DFT results

formula	functional	shortest nearest-neighbour distance across the interface [angstrom]	dipole-induced potential shift at the interface [eV]
tetragonal YSi2 (001)/α-B6O (0001) junction	r²SCAN+rVV10	2.02	-0.27